## CuSnO2 (#99), 2D sheet, 1 layer
rev-vdW-DF2 results
energy of cleavage: 0.25 J/m2

## GeSb2Se2Te2 (#160), 2D sheet, 2 layers
DFT-LDA results
energy of cleavage: 0.37 J/m2

## epsilon-indium monoselenide (#187), 2D sheet, 2 layers
PBE+D3(BJ) results
energy of cleavage: 0.30 J/m2

## SnSb2Te4 (#166), 2D sheet, 1 layer
r2SCAN+rVV10 results
energy of cleavage: 0.33 J/m2

## BiSbTe3 (P2/m), sheet, 2 layers
PBE+D3(BJ) results
energy of cleavage: 0.44 J/m2

## 1T-tin diselenide, 2D sheet, 2 layers
PET-MAD-S 1.6+D3(BJ) (machine-learned potential) results
energy of cleavage: 0.31 J/m2

## YCl3 (yttrium chloride) (#12), 2D sheet, 1 layer
MACE-MPA-0+D3(BJ) (machine-learned potential) results
energy of cleavage: 0.13 J/m2

## HfZrS4 (#10), 2D sheet, 2 layers
PBE+D3(BJ) results
energy of cleavage: 0.42 J/m2

## Pt2PBr (#160), 2D sheet, 1 layer
PBE+D3(BJ) results
energy of cleavage: 0.52 J/m2

## WMo2S6 (#8), 2D sheet, 2 layers
MACE-MPA-0+D3(BJ) (machine-learned potential) results
energy of cleavage: 0.53 J/m2

## Ge2SSe (#11), 2D sheet, 2 layers
rev-vdW-DF2 results
energy of cleavage: 0.53 J/m2

## Ag4BrClI2 (I4mm), sheet, 1 layer
vdW-DF-C09 results
energy of cleavage: 0.37 J/m2